First-principles data

* ordered Mg₀.₈Hg₀.₂O [C2/m, No. 12]: PBEsol conduction-band effective mass 0.29 mₑ
* Al₄SiGeS₁₀ [P1, No. 1]: PBEsol conduction-band effective mass 1.02 mₑ
* GaMgSiN₃ [Cc, No. 9], (001)-plane biaxial strain: +2%: PBEsol conduction-band effective mass 0.29 mₑ
* CS₁₄ [R3̄m, No. 166], under 1.5 GPa pressure: r2SCAN+D3(BJ) conduction-band effective mass 0.52 mₑ